Compound & Space group & measured & Functional & Result \\
\hline
In2S3 & Cm & In2S3 (γ, P-3m1): refractive index = 3.06 (300 K, As-doped) & r2SCAN+rVV10 shifted to the HSE06 gap & a-axis refractive index at 589 nm 2.83; b-axis refractive index at 589 nm 2.87; refractive index along c* at a wavelength of 589 nm 3.02 \\
LaS$_{6}$Sm$_{2}$Tl$_{3}$ & No. 12 & - & r2SCAN+rVV10 shifted to the HSE06 gap & a-axis refractive index at 589 nm 2.72; b-axis refractive index at 589 nm 2.72; refractive index along c* at a wavelength of 589 nm 2.76 \\
F$_{8}$GdLi$_{2}$Y & No. 82 & - & r2SCAN shifted to the HSE06 gap & ordinary-ray index of refraction at a wavelength of 589 nm 1.46; c-axis refractive index at 589 nm 1.47 \\
Mo$_{2}$O$_{4}$Zn & No. 2 & - & r2SCAN+U shifted to the HSE06 gap & index of refraction at 589 nm along a principal axis tilted 36° from b 1.70; refractive index at 589 nm for light polarized at 45° to a 1.93; refractive index (589 nm, 16° from c) 2.22 \\
Li$_{2}$O$_{3}$Po & No. 67 & - & r2SCAN shifted to the HSE06 gap + SOC & a-axis refractive index at 589 nm 2.24; b-axis refractive index at 589 nm 1.92; c-axis refractive index at 589 nm 1.81 \\
AmF$_{6}$Li$_{2}$ & No. 162 & - & r2SCAN shifted to the HSE06 gap & ordinary-ray index of refraction at a wavelength of 589 nm 1.58; c-axis refractive index at 589 nm 1.62 \\
BiFS$_{2}$Sr & No. 129 & - & r2SCAN+rVV10 shifted to the HSE06 gap & ordinary-ray index of refraction at a wavelength of 589 nm 4.42; c-axis refractive index at 589 nm 2.80 \\
Cl$_{8}$La$_{2}$Pb & No. 12 & - & r2SCAN shifted to the HSE06 gap + SOC & refractive index at 589 nm for light polarized at 31° to a 2.03; refractive index (589 nm, 13° from c) 2.11; b-axis refractive index at 589 nm 2.11 \\